First-principles data

formula, symmetry, theory, result
Ta6WRu3, P21/m, r²SCAN, number of 5d electrons per tantalum atom in filled states 3.9; normalized first moment of the occupied Ta 5d projected density of states about EF -2.83 eV; number of 5d electrons per tungsten atom in filled states 5.1; normalized first moment of the occupied W 5d projected density of states about EF -2.54 eV; number of 4d electrons per ruthenium atom in filled states 7.3; normalized first moment of the occupied Ru 4d projected density of states about EF -3.37 eV
Al₆AuRu₅, Immm, r²SCAN, real part of the dielectric constant at a wavelength of 633 nm 3.7; imaginary part of the dielectric function at 633 nm 9.0
Cr₂F₆OV₂, Fd-3m, r²SCAN+U, first-neighbor distance r(V–F) 2.03 Å; first-neighbor distance r(Cr–O) 2.20 Å
Ca₅In₄Mg₄, I4/m, r²SCAN, formation enthalpy -0.38 eV/atom